| Compound | Symmetry | Case | Theory | Remark | Result | measured |
|---|---|---|---|---|---|---|
| 2H-SSeW | - | freestanding sheet, 2 layers thick | PBE+D3(BJ) | doubtful | CBM depth below vacuum 3.29 eV | - |
| C2TaV(11-20) | No. 166 | thickness t = 6.2 Å | r2SCAN | - | work function 4.23 eV | - |
| germanium-III(001) | - | H-passivated thin film, t = 8.9 Å | r2SCAN | - | CBM depth below vacuum 3.72 eV | - |
| Al4PdZn | No. 97 | - | WC | - | calculated energy band gap 0.00 eV | - |
| HgPSe3 | No. 15 | freestanding sheet, 1 ML | PBE+D3(BJ) | - | ionization potential (IP) 5.65 eV | - |
| Ge7Sn | No. 156 | Sb dopant on a Sn site, 1/4 substitution | LDA | doubtful: it includes the strain energy of another functional's geometry | substitution energy 0.43 eV | - |
| Co3Ir2(001) | No. 71 | thickness t = 6.5 Å | PBE | - | work function 4.93 eV | - |
| Mg3O4Zn | No. 221 | - | MACE-MPA-0+D3(BJ) (machine-learned potential) | - | mixing energy relative to ZnO and MgO in the Fm-3m structure -5.295 meV/atom | - |
| 2H-aluminum nitride(10-10) | - | thickness t = 13.5 Å | PBE+D3 | - | CBM depth below vacuum 2.79 eV | AlN (P63mc): electron affinity = 1.9 eV |
| phenacite-type germanium(IV) nitride(0001) | - | thickness t = 7.7 Å | PBE+D3 | - | calculated lowest direct band-gap energy E_dir 0.796 eV | - |
| AlGaSb2 | No. 160 | - | PBE | - | calculated lowest direct band-gap energy E_dir 0.326 eV | - |
| MoSe2Te2W | No. 8 | freestanding sheet, 2 layers thick | GLLB-SC | - | calculated lowest direct band-gap energy E_dir 1.511 eV | - |
| CuAu-type BiNa | - | - | PBE+D3 | - | calculated energy band gap 0.00 eV | band gap = 0 eV (L1_0, a metal, no gap) |
| AsIn2P | No. 156 | - | r2SCAN | - | volume 27.1 Å3/atom | - |
| Suzuki-type Cl8MnNa6 | - | - | PBE | - | unit-cell parameter a 11.32 Å | a = 11.227 Å (Mg6MnO8 type, powder, 300 K, X-ray and neutron diffraction) |
| CHfW | No. 156 | - | PBEsol | - | θ_D^el 385.0 K | - |